Computed values

Task: estimate the PET-OMat-S (machine-learned potential) result for orthorhombic Zr$_2$AuZn (Pmm2).
Answer: wavenumber of the lowest-lying optical phonon at the Brillouin zone centre (negative if imaginary) 74.13 cm-1